We ran rev-vdW-DF2 on Mo1 Nb1 S4 [P-6m2] and found that its formation energy is -1.11 eV/atom.
We ran DFT-LDA on monoclinic barium bismuth oxide [C2/m] (remark: doubtful: the gap is so narrow that the bands may be crossed or inverted) and found that its computed smallest direct gap is 0.953 eV.
We ran r2SCAN meta-GGA on In3 Pd2 Pt1 Ti3 [P-62m] and found that its volume is 17.6 Å³/atom.
We ran DFT (PBEsol) on strontium acetylide [C2/m] and found that its energy relative to the P-1 (form 1) structure is -5.150 meV/atom.